Computed values

[TASK] Al5As3Sb2 [Cm, No. 8], Sn substitutional on Sb (SnSb), 1 of 6 replaced (remark: doubtful: the moment doesn't fit the electron count, so bands are partly filled on this k-mesh): net spin moment of the cell = 0.645 μB, largest spin moment on one atom = 0.155 μB